DFT results

Within PBEsol+SOC, HgMn4O5 (I4/m) (alternating spin-up and spin-down (001) planes) (remark: doubtful: it includes the strain energy of another functional's geometry) is found to have a ΔE vs. FM start of -79.71 meV per Mn atom.
Li7Rh (Fm-3m) was studied in MACE-MPA-0 (machine-learned potential), where its G_Hill equals 9.55 GPa, its E_VRH equals 25.69 GPa, its elastic stiffness constant C11 equals 30.99 GPa, its elastic stiffness constant C12 equals 25.93 GPa, its elastic stiffness constant C44 equals 21.21 GPa and its ν_VRH equals 0.345.
Within HSE06+BSE, CaTeO3 (P2_1/c) is found to have a ground-state direct-exciton binding energy of 0.994 eV, an optical gap (lowest bright exciton) of 4.042 eV and a RI at 589 nm (incl. excitons) of 2.062.
Within LAK, SnNi2Sb (P-6m2) is found to have a volume per atom of 17.9 Å^3/atom.